{"formula": "1T'-TaTe2", "sg": "C2/m", "xc": "DFT-r2SCAN", "spin polarization P of the electric current (P < 0 for minority spin) [%]": 0.0, "minimum plasma energy ħω_p over all directions [eV]": 1.42, "intraband plasma frequency maximised over crystal directions [eV]": 3.50, "ρλ product [10⁻¹⁶ Ω m²]": 38.6, "resistivity times electron mean free path along the axis where the product is smallest [10⁻¹⁶ Ω m²]": 18.7, "ρ × λ (worst-case axis) [10⁻¹⁶ Ω m²]": 86.4}
{"formula": "K2PdAs", "sg": "Cmcm", "xc": "r²SCAN+rVV10", "spin polarization P of the electric current (P < 0 for minority spin) [%]": -25, "square root of the Fermi-surface average of v_F² [10⁵ m/s]": 3.55, "minimum plasma energy ħω_p over all directions [eV]": 0.55, "ρλ product [10⁻¹⁶ Ω m²]": 46.0, "resistivity times electron mean free path along the axis where the product is smallest [10⁻¹⁶ Ω m²]": 18.2, "ρ × λ (worst-case axis) [10⁻¹⁶ Ω m²]": 484.6}
{"formula": "NaAg2Sb", "sg": "Cmcm", "xc": "DFT-r2SCAN", "spin polarization P of the electric current (P < 0 for minority spin) [%]": 0.0}
{"formula": "Y3Rh", "sg": "Pnma", "xc": "r²SCAN+D4", "spin polarization P of the electric current (P < 0 for minority spin) [%]": -2, "square root of the Fermi-surface average of v_F² [10⁵ m/s]": 2.06, "minimum plasma energy ħω_p over all directions [eV]": 1.86, "Drude plasma energy (maximum over directions) [eV]": 2.00, "ρλ product [10⁻¹⁶ Ω m²]": 30.4, "resistivity times electron mean free path along the axis where the product is smallest [10⁻¹⁶ Ω m²]": 28.6}
{"formula": "Ti2Mo2AlC3", "sg": "P63/mmc", "xc": "DFT-r2SCAN", "spin polarization P of the electric current (P < 0 for minority spin) [%]": 0.0, "minimum plasma energy ħω_p over all directions [eV]": 2.26, "intraband plasma frequency maximised over crystal directions [eV]": 2.97, "ρλ product [10⁻¹⁶ Ω m²]": 21.7, "resistivity times electron mean free path along the axis where the product is smallest [10⁻¹⁶ Ω m²]": 18.3, "ρ × λ (worst-case axis) [10⁻¹⁶ Ω m²]": 34.8}
{"formula": "MoP3", "sg": "Pnma", "xc": "DFT-r2SCAN", "spin polarization P of the electric current (P < 0 for minority spin) [%]": 0.0, "minimum plasma energy ħω_p over all directions [eV]": 1.94, "intraband plasma frequency maximised over crystal directions [eV]": 3.44, "ρλ product [10⁻¹⁶ Ω m²]": 23.6, "resistivity times electron mean free path along the axis where the product is smallest [10⁻¹⁶ Ω m²]": 14.4, "ρ × λ (worst-case axis) [10⁻¹⁶ Ω m²]": 45.2}
{"formula": "Hf5Si3", "sg": "P63/mcm", "xc": "DFT-r2SCAN", "spin polarization P of the electric current (P < 0 for minority spin) [%]": 0.0, "minimum plasma energy ħω_p over all directions [eV]": 2.61, "intraband plasma frequency maximised over crystal directions [eV]": 3.65, "ρλ product [10⁻¹⁶ Ω m²]": 24.1, "resistivity times electron mean free path along the axis where the product is smallest [10⁻¹⁶ Ω m²]": 17.1, "ρ × λ (worst-case axis) [10⁻¹⁶ Ω m²]": 30.4}
{"formula": "Nb3AsSe3", "sg": "P63/m", "xc": "r²SCAN+rVV10", "spin polarization P of the electric current (P < 0 for minority spin) [%]": 0.0, "square root of the Fermi-surface average of v_F² [10⁵ m/s]": 2.25, "minimum plasma energy ħω_p over all directions [eV]": 1.40, "ρλ product [10⁻¹⁶ Ω m²]": 36.1, "resistivity times electron mean free path along the axis where the product is smallest [10⁻¹⁶ Ω m²]": 20.7, "ρ × λ (worst-case axis) [10⁻¹⁶ Ω m²]": 57.4}
{"formula": "Ti2C", "sg": "R-3m", "xc": "r²SCAN+rVV10", "spin polarization P of the electric current (P < 0 for minority spin) [%]": 0.0, "square root of the Fermi-surface average of v_F² [10⁵ m/s]": 3.22, "minimum plasma energy ħω_p over all directions [eV]": 3.03, "ρλ product [10⁻¹⁶ Ω m²]": 12.1, "resistivity times electron mean free path along the axis where the product is smallest [10⁻¹⁶ Ω m²]": 10.4, "ρ × λ (worst-case axis) [10⁻¹⁶ Ω m²]": 18.2}
{"formula": "Y2MgGe2", "sg": "P4/mbm", "xc": "DFT-r2SCAN", "spin polarization P of the electric current (P < 0 for minority spin) [%]": 0.0, "minimum plasma energy ħω_p over all directions [eV]": 2.29, "intraband plasma frequency maximised over crystal directions [eV]": 3.18, "ρλ product [10⁻¹⁶ Ω m²]": 36.6, "resistivity times electron mean free path along the axis where the product is smallest [10⁻¹⁶ Ω m²]": 24.9, "ρ × λ (worst-case axis) [10⁻¹⁶ Ω m²]": 48.0}
{"formula": "La4Y2B2N7", "sg": "C2/m", "xc": "r²SCAN+rVV10", "spin polarization P of the electric current (P < 0 for minority spin) [%]": 0.0, "square root of the Fermi-surface average of v_F² [10⁵ m/s]": 4.46, "minimum plasma energy ħω_p over all directions [eV]": 0.84, "ρλ product [10⁻¹⁶ Ω m²]": 80.7, "resistivity times electron mean free path along the axis where the product is smallest [10⁻¹⁶ Ω m²]": 38.1, "ρ × λ (worst-case axis) [10⁻¹⁶ Ω m²]": 277.0}
{"formula": "SrInN", "sg": "P4/nmm", "xc": "r²SCAN+rVV10", "spin polarization P of the electric current (P < 0 for minority spin) [%]": 0.0, "square root of the Fermi-surface average of v_F² [10⁵ m/s]": 8.58, "minimum plasma energy ħω_p over all directions [eV]": 1.57, "ρλ product [10⁻¹⁶ Ω m²]": 29.3, "resistivity times electron mean free path along the axis where the product is smallest [10⁻¹⁶ Ω m²]": 21.0, "ρ × λ (worst-case axis) [10⁻¹⁶ Ω m²]": 140.6}
{"formula": "Na5BaHg2", "sg": "P4/mmm", "xc": "r²SCAN+rVV10", "spin polarization P of the electric current (P < 0 for minority spin) [%]": 0.0}
{"formula": "WAl4", "sg": "Cm", "xc": "DFT-r2SCAN", "spin polarization P of the electric current (P < 0 for minority spin) [%]": 0.0, "minimum plasma energy ħω_p over all directions [eV]": 1.32, "intraband plasma frequency maximised over crystal directions [eV]": 3.02, "ρλ product [10⁻¹⁶ Ω m²]": 34.5, "resistivity times electron mean free path along the axis where the product is smallest [10⁻¹⁶ Ω m²]": 20.3, "ρ × λ (worst-case axis) [10⁻¹⁶ Ω m²]": 73.9}
{"formula": "La2C2I", "sg": "C2/c", "xc": "DFT-r2SCAN", "spin polarization P of the electric current (P < 0 for minority spin) [%]": 0.0, "minimum plasma energy ħω_p over all directions [eV]": 0.51, "intraband plasma frequency maximised over crystal directions [eV]": 4.16, "ρλ product [10⁻¹⁶ Ω m²]": 38.2, "resistivity times electron mean free path along the axis where the product is smallest [10⁻¹⁶ Ω m²]": 16.9, "ρ × λ (worst-case axis) [10⁻¹⁶ Ω m²]": 454.2}
{"formula": "NaAl2Ge", "sg": "Cmcm", "xc": "DFT-r2SCAN", "spin polarization P of the electric current (P < 0 for minority spin) [%]": 0.0, "minimum plasma energy ħω_p over all directions [eV]": 1.05, "intraband plasma frequency maximised over crystal directions [eV]": 5.45, "ρλ product [10⁻¹⁶ Ω m²]": 26.5, "resistivity times electron mean free path along the axis where the product is smallest [10⁻¹⁶ Ω m²]": 14.7, "ρ × λ (worst-case axis) [10⁻¹⁶ Ω m²]": 278.7}